Crystal & Case & Method & Remark & Result \\
\hline
amorphous InGaZnO$_4$ (a-InGaZnO$_4$) & Ga atom (with a share of the trapped electrons; neighbours O at 1.85, 1.88 and 1.95 Å; nearest metal Zn at 2.50 Å; 1.69 Å from the defect) at an O vacancy with one H 2.2 Å away (charge -1; as H on metal; the missing O was bonded to 1 Ga and 2 Zn; the metals nearest to the vacant site are Zn at 1.6 Å, Ga at 1.7 Å, Zn at 1.7 Å, Zn at 2.7 Å and Zn at 3.3 Å) & r²SCAN ΔSCF & not checked against measurements; a learned potential made the glass; it may ionize in a larger cell; metals trap two of the electrons, and in HSE06 such forms are almost never as stable as charge +1; without the cell's charged background, about 0.2 eV higher per unit of positive charge & core-level Ga 2p binding-energy shift (relative to its element's mean in the defect-free film) -0.81 eV \\
β-phase Si$_3$N$_4$(0001) at coverages of 6.0 NH$_2$ nm⁻² and 6.0 NH nm⁻² & reaction N-H* + Ti(OMe)4 → N-Ti(OMe)3* + MeOH (first ligand exchange), A$_{cell}$ = 1.50 nm² & r²SCAN+rVV10 & - & highest occupied level of the slab (before the step, relative to vacuum) -4.24 eV; lowest unoccupied level of the slab (before the step, relative to vacuum) -0.54 eV; change in the cell's outward dipole (at the transition state, from the surface before the step) -0.04 e Å \\